1. NiAs-type CrTe (11-20) surface, 4.0 Å thick: DFT-HSE06 largest local spin magnetic moment μ_spin 3.889 Bohr magnetons
2. GaAl2P3 (11-20) surface (space group P3m1), 5.8 Å thick: DFT-PBE surface energy γ 0.90 J/m2
3. polar orthorhombic ZrO2 (100) surface, 10.5 Å thick: DFT-PBEsol (remark: doubtful: a label or description may not fit the structure that was computed) surface energy γ 1.41 J/m2; vs experiment: ZrO2 (amorphous): mean surface energy 0.5 J/m² (surface in air, drop solution calorimetry)
4. Si3GeSn2 (space group P3m1): DFT-PBEsol (remark: doubtful) N(E) within ~0.4 eV of EF 0.230 states/eV per atom
5. wurtzite ZnTe (space group P6_3mc): WC (remark: doubtful: it includes the strain energy of another functional's geometry) E_form -0.39 eV per atom; vs experiment: ZnTe (zincblende, F-43m): formation enthalpy -120.5 kJ/mol, or -0.6244 eV/atom (298 K)
6. NbMo3As4 (space group Pm), ε_biaxial = -1%, strain plane (001) in the ordered-cell basis: DFT-PBEsol cell length a 5.927 angstrom, b-axis lattice constant 3.344 angstrom, unit-cell parameter c 6.494 angstrom
7. BaB6 (space group R-3m), neutral B vacancy, +3% biaxial (111) strain, 28-atom supercell, Ba-rich conditions: SevenNet-l3i5 (machine-learned potential) ΔEf 2.14 eV
8. ordered Ga0.5Al0.5P (space group R3m), neutral Ga vacancy, supercell of 28 atoms: DFT-PBEsol (remark: doubtful: the moment doesn't fit the electron count, so bands are partly filled on this k-mesh) net spin magnetisation per cell 1.211 Bohr magnetons, largest local spin magnetic moment μ_spin 0.183 Bohr magnetons
9. CaCdO2 (space group P4/mmm), neutral O vacancy (next to 4 Ca and 2 Cd), 32-atom host supercell, chemical potentials taken from the elemental phases: r2SCAN+D4 (remark: doubtful: it includes the strain energy of another functional's geometry) ΔEf 5.33 eV
10. MnP-type NiSi (space group Pnma), neutral Ni vacancy, supercell of 32 atoms: DFT-r2SCAN N(E) within ~0.4 eV of EF 0.280 states/eV per atom
11. TaWSe4 (space group C2/m), 2D form, number of layers: 1: WC (remark: doubtful: it includes the strain energy of another functional's geometry) E_form -0.62 eV per atom
12. HfTi2 (11-20) surface (space group P-6m2), 9.3 Å thick: DFT-PBEsol average nearest-neighbour interatomic distance 2.738 angstrom, height difference between the highest and lowest nuclei in the film 7.237 angstrom, closest atom–atom distance 2.668 angstrom
13. ordered Mg0.5Cd0.5Se (space group P3m1): DFT-PBE calculated band gap 1.30 eV
14. Mn2VPO7 (space group Cm): HSE03 net magnetization 0.91 μB/atom
15. rutile GeO2 (space group P42/mnm), Cl substituting for O, 1 in 16: DFT-PBEsol substitutional energy 4.87 eV
16. TiTaSiGe (space group Pmm2), neutral Si vacancy (8-fold site), 32-atom cell: DFT-PBEsol average nearest-neighbor outward relaxation at the defect site -0.065 angstrom, maximum host-atom displacement Δr_max 0.163 angstrom
17. Sb2Te3 (space group Pnma), 2D form, number of layers: 1: PBE+D3(BJ) average nearest-neighbour interatomic distance 2.920 angstrom, thickness between the outermost atoms 6.639 angstrom, cell length a 4.243 angstrom, b-axis lattice constant 10.25 angstrom
18. BiVN2F2 (010) surface (space group Cmmm), 3.8 Å thick: DFT (LDA) net magnetization 0.14 μB/atom
19. tetragonal LaC2: DFT-PBE N(E) within ~0.2 eV of EF 0.340 states/eV per atom, mean carrier speed at the Fermi energy 7.332 10⁵ m/s
20. Ta2AsP (space group Imm2), neutral Ta vacancy (next to 4 As and 2 P), 36-atom cell: DFT (LDA) N(E) within ~0.4 eV of EF 0.383 states/eV per atom
21. SnS2 (space group I4_1/amd): DFT-PBE cell length a 7.464 angstrom, unit-cell parameter c 10.54 angstrom
22. Hf2TiSnO8 (space group P2), O-site H (site 4 of 4), 1/32 substitution: DFT-PBE cell length a 5.585 angstrom, b-axis lattice constant 5.586 angstrom, unit-cell parameter c 5.958 angstrom, average distance from the impurity site to the 3 nearest atoms 2.184 angstrom, volume change per atom 0.504 %
23. Zr3Ga2 (100) surface (space group P4/mbm), 3.6 Å thick: DFT (LDA) work function 4.05 eV
24. Ni3Fe (100) surface (space group I4/mmm), 5.2 Å thick: SevenNet-0 (machine-learned potential) surface energy γ 2.05 J/m2
25. HgZnSSe (space group R3m), Se-site Cl, 25% Cl doping: DFT-PBE cell length a 4.180 angstrom
26. Ga3Li (space group R-3m), neutral Ga antisite on the Li site, -1.6% biaxial (111) strain, 36-atom supercell, Ga-rich conditions: PET-OMat-S (machine-learned potential) ΔEf 0.49 eV
27. Ag8OF3 (space group P-3m1): DFT-PBEsol N(E) within ~0.4 eV of EF 0.157 states/eV per atom, mixing enthalpy with respect to P-3m1 Ag2F and P-3m1 Ag2O -6.797 meV/atom
28. CoNiAl2 (001) surface (space group P2_1), 9.1 Å thick: DFT-PBEsol N(E) within ~0.2 eV of EF 0.629 states/eV per atom
29. LaLuCO (space group R3m), neutral Lu vacancy, 28-atom host supercell, chemical potentials taken from the elemental phases: PET-OMat-S (machine-learned potential) ΔEf 5.35 eV
30. rutile-type RhO2, O-site F, 12.5% F doping: DFT-r2SCAN cell length a 4.529 angstrom, unit-cell parameter c 3.104 angstrom, average distance from the impurity site to the 3 nearest atoms 2.074 angstrom, volume change per atom 2.200 %
31. IrPt3Si4 (space group Pm), Si-site In (site 4 of 4), 1/16 substitution: PET-OMat-S (machine-learned potential) substitutional energy 1.21 eV
32. ordered Sc0.5Ga0.5N (10-10) surface (space group R-3m), 4.5 Å thick: DFT (LDA) (remark: doubtful: it includes the strain energy of another functional's geometry) surface energy γ 2.53 J/m2